First-principles data

Formula & Case & Functional & Remark & Result \\
\hline
Hf–O scission reaction between H₃PO₄ and a water-solvated hafnium silicate cluster (HfF₃-OSi(OH)₃) & microsolvated by 3 extra waters, 1 mol/L etchant, metal binds the entering ligand first & ωB97M-V/SMD//B3LYP-D4 & this method missed its lab check; in ωB97M-V/SMD it lies below a neighboring minimum, so is no barrier from that side; includes the metal's uptake of water; the metal may hold too few waters; forms with a further bridge, which can be much lower, were left out & ΔG‡(TS2, H transfer) measured from the separated reactants at 25 °C -54.1 kJ mol⁻¹ \\
aqueous cleavage of the In-O bond of In(OH)2(H2O)-OSn(OH)3 (a cluster model of an oxide of In, Ga, Zn or Sn, such as IGZO or ITO) by oxalic acid & microsolvated by 3 extra waters, 1 mol/L etchant, metal binds the entering ligand first & r²SCAN-D4/SMD//B3LYP-D4 & this method missed its lab check; no saddle was found, so a constrained structure stands in for it; includes the metal's uptake of water; the metal may hold too few waters; forms with a further bridge, which can be much lower, were left out & free energy of the second transition state (formation of the In–O bond) relative to the isolated reactants at 25 °C -23.2 kJ mol⁻¹ \\
aqueous cleavage of the Si-O bond of Si(OH)2(O⁻)-OSiH3 (a cluster model of SiO2 in an alkali) by water (helped by H3PO4) & 3 added explicit waters, c(etchant) = 1 mol/L, along the associative path & ωB97M-V/SMD//B3LYP-D4 & this method missed its lab check; in ωB97M-V/SMD it lies below a neighboring minimum, so is no barrier from that side & ΔG‡(TS2, H transfer) measured from the separated reactants at 25 °C -8.6 kJ mol⁻¹; ΔG‡ for H transfer via TS3 measured from the separated reactants at 25 °C -4.6 kJ mol⁻¹ \\
HF₂⁻-induced Si–O scission of Si(NHSiH₃)(OSiH₃)(OH)-OSiH₃ (SiON cluster model) in water & 3 added explicit waters, c(etchant) = 1 mol/L, along the associative path & PBE0-D3(BJ)/SMD//B3LYP-D4 & this method missed its lab check; in ωB97M-V/SMD it lies below a neighboring minimum, so is no barrier from that side; the vibrations don't confirm a saddle & ΔG‡(TS2, H transfer) measured from the separated reactants at 25 °C 36.9 kJ mol⁻¹ \\
HF-aided reaction of Si(NH₂)₂(OH)-NHSiH₃ (SiN cluster model) with liquid water to break the Si-N bond & 3 added explicit waters, c(etchant) = 1 mol/L, along the associative path & ωB97M-V/SMD//B3LYP-D4 & this method missed its lab check; in ωB97M-V/SMD it lies below a neighboring minimum, so is no barrier from that side & ΔG‡(TS2, H transfer) measured from the separated reactants at 25 °C -2.0 kJ mol⁻¹ \\
cleavage of the B–O bond in the borosilicate glass model cluster B(OH)₂-OSi(OH)₃ by aqueous HF & 3 added explicit waters, c(etchant) = 1 mol/L, along the associative path & r²SCAN-D4/SMD//B3LYP-D4 & this method missed its lab check; in ωB97M-V/SMD it lies below a neighboring minimum, so is no barrier from that side & ΔG‡(TS2, H transfer) measured from the separated reactants at 25 °C 20.0 kJ mol⁻¹ \\
reaction of the OH⁻ ion with SiH(GeH₃)F-H (a cluster model of SiGe) in water that breaks the Si-H bond & 3 added explicit waters, c(etchant) = 1 mol/L, along the associative path & ωB97M-V/SMD//B3LYP-D4 & this method missed its lab check; no saddle was found, so a constrained structure stands in for it & Gibbs energy at 25 °C of the second transition state, where the silicon–hydrogen bond breaks, referenced to infinitely separated reactants 29.0 kJ mol⁻¹ \\
the aqueous cleavage of the Si-O bond of Si(OH)3-OSiH3 (a cluster model of SiO2) by water (helped by HF) & 3 further explicit waters, etchant at 1 mol/L, associative path & LC-ωPBE-D3(BJ)/SMD//B3LYP-D4 & this method missed its lab check; in ωB97M-V/SMD it lies below a neighboring minimum, so is no barrier from that side & ΔG‡(TS2, H transfer) measured from the separated reactants at 25 °C 79.2 kJ mol⁻¹; ΔG‡ for H transfer via TS3 measured from the separated reactants at 25 °C 81.1 kJ mol⁻¹; Gibbs free energy change at 25 °C on going from the separated reactants to transition state 4 (breaking of the Si-O bond) 82.6 kJ mol⁻¹ \\
the aqueous cleavage of the Si-Ge bond of Si(GeH3)3-GeH3 (a cluster model of SiGe) by HF & 3 further explicit waters, etchant at 1 mol/L, associative path & r²SCAN-D4/SMD//B3LYP-D4 & this method missed its lab check; no saddle was found, so a constrained structure stands in for it & Gibbs energy at 25 °C of the second transition state, where the silicon–germanium bond breaks, referenced to infinitely separated reactants 125.3 kJ mol⁻¹ \\
the aqueous cleavage of the Si-O bond of Si(OSi(OH)3)(OH)2-OSi(OH)3 (a cluster model of SiO2) by HF2⁻ & 3 further explicit waters, etchant at 1 mol/L, associative path & ωB97M-V/SMD//B3LYP-D4 & this method missed its lab check; in ωB97M-V/SMD it lies below a neighboring minimum, so is no barrier from that side & ΔG‡(TS2, H transfer) measured from the separated reactants at 25 °C 17.0 kJ mol⁻¹ \\
the aqueous cleavage of the Si-O bond of Si(SiH3)3-OH (a cluster model of silicon) by HF & 3 further explicit waters, etchant at 1 mol/L, associative path & ωB97M-V/SMD//B3LYP-D4 & this method missed its lab check; in ωB97M-V/SMD it lies below a neighboring minimum, so is no barrier from that side & Gibbs free energy ΔG at 25 °C of the second transition state, involving cleavage of the Si–O bond and 2 hydrogen transfers, referenced to infinitely separated reactants 62.5 kJ mol⁻¹ \\
NH₃-induced Si–H bond breaking in the silicon model cluster Si(SiH₃)₃–H in water & 1 M etchant, +3 explicit H2O, direct reaction, no adduct formed & PBE0-D3(BJ)/SMD//B3LYP-D4 & this method missed its lab check; in ωB97M-V/SMD it lies below a neighboring minimum, so is no barrier from that side & ΔG‡(TS2, H transfer) measured from the separated reactants at 25 °C 142.7 kJ mol⁻¹ \\
HF attack on a Si(OSiH₃)F₂-OSiH₃ cluster representing SiO₂ with Si–O bond rupture in aqueous medium & 3 added explicit waters, c(etchant) = 1 mol/L, along the associative path & ωB97M-V/SMD//B3LYP-D4 & this method missed its lab check; in ωB97M-V/SMD it lies below a neighboring minimum, so is no barrier from that side & ΔG‡(TS2, H transfer) measured from the separated reactants at 25 °C 32.3 kJ mol⁻¹ \\
F⁻-induced Si–Sn bond scission in the SiGeSn model cluster Si(OH)₃-SnH₃ in water & 3 added explicit waters, c(etchant) = 1 mol/L, along the associative path & ωB97M-V/C-PCM//B3LYP-D4 & this method missed its lab check; in ωB97M-V/SMD it lies below a neighboring minimum, so is no barrier from that side & Gibbs energy at 25 °C of the second transition state, where the silicon–tin bond breaks, referenced to infinitely separated reactants -2.6 kJ mol⁻¹ \\
the aqueous cleavage of the Si-O bond of SiH(OSiH3)2-OSiH3 (a cluster model of hydrogen silsesquioxane) by HF & 3 further explicit waters, etchant at 1 mol/L, associative path & PBE0-D3(BJ)/SMD//B3LYP-D4 & this method missed its lab check; in ωB97M-V/SMD it lies below a neighboring minimum, so is no barrier from that side & ΔG‡(TS2, H transfer) measured from the separated reactants at 25 °C 48.7 kJ mol⁻¹ \\
the aqueous cleavage of the Si-Si bond of SiH(OH)-SiH2 in the ring SiH(OH)(SiH2)3 (a cluster model of amorphous silicon) by F⁻ & 3 further explicit waters, etchant at 1 mol/L, associative path & ωB97M-V/SMD//B3LYP-D4 & this method missed its lab check; in ωB97M-V/SMD it lies below a neighboring minimum, so is no barrier from that side & free energy of the second transition state (Si–Si bond breaking) with respect to the isolated reactants at 25 °C 16.5 kJ mol⁻¹ \\
oxidation of the Ge–Si bond in the SiGe cluster model Ge(SiH₃)₃-SiH₃ by HO₂⁻ in water & with 3 extra water molecules treated explicitly, 1 mol L⁻¹ etchant, oxidation via a multistep mechanism & PBE0-D3(BJ)/SMD//B3LYP-D4 & this method missed its lab check; no saddle was found, so a constrained structure stands in for it & Gibbs energy at 25 °C of the second transition state, where the germanium–silicon bond breaks, referenced to infinitely separated reactants 15.4 kJ mol⁻¹ \\
the aqueous cleavage of the Si-O bond of Si(CH3)(OH)2-OSiH3 (a cluster model of a low-k organosilicate) by HF with acetic acid & 3 further explicit waters, etchant at 1 mol/L, its parts already together, associative path & ωB97M-V/SMD//B3LYP-D4 & this method missed its lab check; in ωB97M-V/SMD it lies below a neighboring minimum, so is no barrier from that side & ΔG‡(TS2, H transfer) measured from the separated reactants at 25 °C 47.1 kJ mol⁻¹ \\
aqueous cleavage of the Si-Si bond of SiH3-SiH3 (a cluster model of silicon) by F⁻ & 3 added explicit waters, c(etchant) = 1 mol/L, along the associative path & ωB97M-V/C-PCM//B3LYP-D4 & this method missed its lab check; no saddle was found, so a constrained structure stands in for it; in ωB97M-V/SMD it lies below a neighboring minimum, so is no barrier from that side & free energy of the second transition state (Si–Si bond breaking) with respect to the isolated reactants at 25 °C 76.3 kJ mol⁻¹ \\
aqueous reaction Si(OH)₃-NHSiH₃ + F⁻ (Si–N cleavage, SiN_x cluster model) & 1 further explicit water, etchant at 1 mol/L, associative path & r²SCAN-D4/SMD//B3LYP-D4 & this method missed its lab check; in ωB97M-V/SMD it lies below a neighboring minimum, so is no barrier from that side; with so few waters the separated reactants lie too high, so the etchant seems too reactive & ΔG‡(TS2, H transfer) measured from the separated reactants at 25 °C 17.1 kJ mol⁻¹; ΔG(isolated reactants → TS3) at 25 °C with Si-N bond breaking and H transfer in TS3 16.2 kJ mol⁻¹ \\
aqueous scission of the silicon–oxygen bond in Si(OSiH₃)₂(OH)-OH (a molecular model for SiO₂) by HF in the presence of H₃O⁺ & 3 additional explicit water molecules, 1 M preassociated etchant, associative pathway & PBE0-D3(BJ)/SMD//B3LYP-D4 & this method missed its lab check; in ωB97M-V/SMD it lies below a neighboring minimum, so is no barrier from that side & ΔG‡(TS2, H transfer) measured from the separated reactants at 25 °C 46.9 kJ mol⁻¹; ΔG‡ for H transfer via TS3 measured from the separated reactants at 25 °C 41.9 kJ mol⁻¹; ΔG(isolated reactants → H-transfer TS4) at 25 °C 39.8 kJ mol⁻¹ \\
HF attack on a Si(OH)₃-OSi(OSiH₃)₃ cluster representing SiO₂ with Si–O bond rupture in aqueous medium & 3 added explicit waters, c(etchant) = 1 mol/L, along the associative path & r²SCAN-D4/SMD//B3LYP-D4 & this method missed its lab check; in ωB97M-V/SMD it lies below a neighboring minimum, so is no barrier from that side & ΔG‡(TS2, H transfer) measured from the separated reactants at 25 °C 14.5 kJ mol⁻¹ \\
aqueous cleavage of the Ge-O bond of GeH2(GeH3)-OH (a cluster model of germanium) by HF with H3O⁺ & 3 additional explicit water molecules, 1 M preassociated etchant, associative pathway & r²SCAN-D4/SMD//B3LYP-D4 & this method missed its lab check; no saddle was found, so a constrained structure stands in for it & Gibbs energy at 25 °C of the second transition state, where the germanium–oxygen bond breaks, referenced to infinitely separated reactants 18.9 kJ mol⁻¹ \\
aqueous cleavage of the B-O bond of B(OH)2-OSi(OH)3 (a cluster model of borosilicate glass) by water (helped by NH4⁺) & 3 added explicit waters, c(etchant) = 1 mol/L, along the associative path & ωB97M-V/C-PCM//B3LYP-D4 & this method missed its lab check; in ωB97M-V/SMD it lies below a neighboring minimum, so is no barrier from that side & ΔG‡(TS2, H transfer) measured from the separated reactants at 25 °C 51.8 kJ mol⁻¹ \\
the aqueous cleavage of the In-O bond of In(OH)2(H2O)-OIn(OH)2(H2O) (a cluster model of In2O3) by H3PO4 & 3 further explicit waters, etchant at 1 mol/L, a path on which the metal first binds the new group & PBE0-D3(BJ)/SMD//B3LYP-D4 & this method missed its lab check; in ωB97M-V/SMD it lies below a neighboring minimum, so is no barrier from that side; includes the metal's uptake of water; the metal may hold too few waters; forms with a further bridge, which can be much lower, were left out & ΔG‡(TS2, H transfer) measured from the separated reactants at 25 °C -75.7 kJ mol⁻¹ \\
splitting of the Si–H bond of the silicon-mimicking cluster SiH(SiH₃)₂-H by a water molecule with HF assisting in aqueous media & 3 added explicit waters, c(etchant) = 1 mol/L, along the associative path & ωB97M-V/C-PCM//B3LYP-D4 & this method missed its lab check; in ωB97M-V/SMD it lies below a neighboring minimum, so is no barrier from that side & ΔG(separated reactants → TS2) for Si–H bond cleavage with transfer of H at 25 °C 131.9 kJ mol⁻¹ \\
GeHF₂-GeH₃ + HO₂⁻ reaction (aqueous Ge-Ge oxidation, cluster model of Ge) & with 3 extra water molecules treated explicitly, 1 mol L⁻¹ etchant, oxidation via a multistep mechanism & ωB97M-V/C-PCM//B3LYP-D4 & this method missed its lab check; probably too high, as this functional overestimates saddles with a long O-O bond & free energy of the second transition state (Ge–O bond forming, Ge–Ge and O–O bonds breaking, hydrogen transfer) with respect to the isolated reactants at 25 °C 44.6 kJ mol⁻¹ \\
reaction in which H₂PO₄⁻ cleaves the B–O bond of the borosilicate glass model fragment B(OH)₂-OSi(OH)₃ in an aqueous medium & 3 added explicit waters, c(etchant) = 1 mol/L, along the associative path & ωB97M-V/C-PCM//B3LYP-D4 & this method missed its lab check; in ωB97M-V/SMD it lies below a neighboring minimum, so is no barrier from that side & ΔG‡(TS2, H transfer) measured from the separated reactants at 25 °C 31.8 kJ mol⁻¹; Gibbs energy ΔG of the B–O bond-breaking transition state TS3 at 25 °C referenced to infinitely separated reactants 25.2 kJ mol⁻¹ \\
wet-etch step in which aqueous HF₂⁻ breaks the Si-N bond of the SiCN cluster model Si(NH₂)₃-N(CH₃)SiH₃ & 3 added explicit waters, c(etchant) = 1 mol/L, along the associative path & LC-ωPBE-D3(BJ)/SMD//B3LYP-D4 & this method missed its lab check; in ωB97M-V/SMD it lies below a neighboring minimum, so is no barrier from that side & ΔG‡(TS2, H transfer) measured from the separated reactants at 25 °C 37.8 kJ mol⁻¹; ΔG‡ for H transfer via TS3 measured from the separated reactants at 25 °C 41.0 kJ mol⁻¹ \\
Si–Si bond rupture on H₂O attack in aqueous medium (silicon represented by the cluster SiH₂(OH)–Si(SiH₃)₃) & direct reaction in pure water with 3 more waters included explicitly, no intermediate adduct & LC-ωPBE-D3(BJ)/SMD//B3LYP-D4 & this method missed its lab check; in ωB97M-V/SMD it lies below a neighboring minimum, so is no barrier from that side & ΔG‡(TS2, H transfer) measured from the separated reactants at 25 °C 60.1 kJ mol⁻¹ \\
aqueous cleavage of the Si-O bond of Si(OH)2-O in the ring Si(OH)2O(SiH2O)2 (a cluster model of strained SiO2) by water & associative reaction in pure water with 3 more waters included explicitly & r²SCAN-D4/SMD//B3LYP-D4 & this method missed its lab check; in ωB97M-V/SMD it lies below a neighboring minimum, so is no barrier from that side & free energy of the second transition state (2 hydrogen transfers) with respect to the isolated reactants at 25 °C 63.3 kJ mol⁻¹; ΔG(isolated reactants → TS3) at 25 °C with Si-O bond breaking and H transfer in TS3 67.8 kJ mol⁻¹ \\
wet-etch step in which aqueous HF₂⁻ breaks the Si-N bond of the SiCN cluster model Si(CH₃)(OH)₂-NHSiH₃ & 3 added explicit waters, c(etchant) = 1 mol/L, along the associative path & ωB97M-V/C-PCM//B3LYP-D4 & this method missed its lab check; in ωB97M-V/SMD it lies below a neighboring minimum, so is no barrier from that side & Gibbs energy at 25 °C of the second transition state, where the silicon–nitrogen bond breaks, referenced to infinitely separated reactants 16.3 kJ mol⁻¹ \\